Computed values

| compound | system | method | remark | IR intensity per cell with the field normal to the surface [km/mol] |
|---|---|---|---|---|
| hydroxylated α-cristobalite SiO$_{2}$(101) (single silanols, 4.9 OH/nm²) | band of the Si-O stretch of OH bonded to Si (one mode per cell) at the reacting site after the step O-SiMe3* + MgCp2 → O-Mg(C5H5)* + Si(C5H5)Me3 (earlier: SiMe3(NMe2) binds at O-H and loses NMe2 as HNMe2), 1.6 nm² surface cell | PBEsol | not checked against measurements; the product may have lower forms | 42 |